Simulation summary

Task: estimate the DFT (LDA) result for the (010) face of orthorhombic Ag3GaAl2 (Pmmn, No. 59) (slab thickness = 17.5 Å).
Answer: vacuum work function 4.29 eV